With strained cells' stresses (r2SCAN), we obtain for Ge2SeS in Pmc21 (temperature: 900, bands: hse06, carriers: electrons, doping: 19) a longitudinal elastic stiffness given to AMSET of 46 GPa.

Calculations on In3 Ti1 in I4/mmm with r2SCAN, from the Fermi surface yield a mean plasma energy ħω_p of 3.98 eV.

With DFT-r2SCAN, we obtain for Ta2MoN3 in P-62m a shear modulus μ of 204 GPa and a Young modulus of 514 GPa.

With phonons alone in r2SCAN, at 300 K, we obtain for HfBi in P4/nmm a r2SCAN electron mean free path at 300 K of 6.1 nm.